Computed values

formula, symmetry, system, theory, remark, mean phonon-defect scattering rate from the force-constant change alone (2 THz) [ns⁻¹], mean phonon-defect scattering rate from the force-constant change alone (3 THz) [ns⁻¹], mean phonon-defect scattering rate from the force-constant change alone (4 THz) [ns⁻¹], mean phonon-defect scattering rate from the force-constant change alone (6 THz) [ns⁻¹], mean phonon-defect scattering rate from the force-constant change alone (8 THz) [ns⁻¹], mean phonon-defect scattering rate from the force-constant change alone (12 THz) [ns⁻¹]
wurtzite AlN, P63mc, "As_Al, charge state -1, 1 unpaired electron, free-carrier scattering neglected, defect concentration 1 × 10²⁰ cm⁻³", HSE06 (partly with r²SCAN force constants) + T-matrix and Boltzmann transport, "the same calculation in r2SCAN missed its lab check on dopants that give free carriers; the defect's scattering is probably a little low; leaves out scattering by the defect's spin or reorientation; from a small supercell, whose images affect the defect strongly", 1.7, 17, 160, 140, 140, 140